Crystal, Space group, Case, Theory, Result
CsP4F13, "I-4, No. 82", -, SevenNet-l3i5 (machine-learned potential), formation energy -2.44 eV/atom
Pd5NiGe3, Amm2, "+3.6% uniaxial strain along [010], other dimensions held", DFT (PBEsol), mean distance to the nearest neighbour 2.481 Å; shortest distance from Ge to its first shell of neighbours 2.394 Å; longest distance from Ge to its first shell of neighbours 2.831 Å
NiCu4, "C2/m, No. 12", "(001) biaxial strain, ε_∥ = +3%, ε_⊥ = 0", DFT (PBE), mean distance to the nearest neighbour 2.552 Å; shortest distance from Ni to its first shell of neighbours 2.546 Å; longest distance from Ni to its first shell of neighbours 2.627 Å
Al3Ga3N4As2, "Amm2, No. 38", lattice parameters set to Al3Ga3N4P2 values, PBE+D3(BJ), mean distance to the nearest neighbour 2.006 Å; mean distance from the As site to its 5 nearest neighbours 2.487 Å